Calculations on a defect pair of silver incorporated on the zinc sublattice and the zinc vacancy in B4 ZnO (charge +1, spin 1, about C1 symmetry, nucleus: O with 3 Zn at 2.01 Å, with the most spin) with DD-PBE0 on HSE06 geometries (remark: the ground state is unsure) yield an isotropic ¹⁷O hyperfine coupling a of -25.9 MHz, an axial ¹⁷O hyperfine coupling b (A∥ = a + 2b) of -62.6 MHz, a quadrupole coupling eQVzz/h of ¹⁷O of -13.2 MHz and a net spin on the atom (in its Voronoi cell) of 0.855 electrons.